Computed values

[scalar-relativistic r²SCAN] P–Ge pair (neutral atoms, isolated), lowest electronic state located, positive if the negative end points away from Ge: dipole moment (1.8 Å apart) = 1.15 D, dipole moment (2 Å apart) = 1.44 D
[scalar-relativistic r²SCAN] an isolated pair of neutral Na and Rh atoms, lowest electronic state found, the interaction energy over the bare nuclei's repulsion (remark: not checked against measurements): screening function (0.5 Å apart) = 0.0679, screening function (0.6 Å apart) = 0.0454, screening function (0.7 Å apart) = 0.0314, screening function (0.8 Å apart) = 0.0224, screening function (0.9 Å apart) = 0.0161, screening function (1 Å apart) = 0.0114
[r²SCAN ΔSCF on r²SCAN+rVV10 geometries] pristine TiN(100), C atom (bonded to 2 H, C and Al, and to Ti of the surface) of intact adsorbed AlEt3, areal coverage of 0.86 per square nanometer (remark: not checked against measurements; the hole is probably overscreened in this small cell): core-level C 1s binding-energy shift (relative to C bonded to 2 H, C and Al in gaseous AlEt3, after adding the adsorbate-free surface's work function) = -1.96 eV, final-state (screening) part of the C 1s shift (relative to C bonded to 2 H, C and Al in gaseous AlEt3, after adding the adsorbate-free surface's work function) = -2.10 eV
[r2SCAN meta-GGA] trigonal N1 Nb2 (space group No. 162), point defect Mo(i): Bader charge of Mo = -0.96 e, magnetic moment of Mo = 0.0 μB, relaxation volume = 19.9 Å³, shortest Mo-Nb distance = 2.21 Å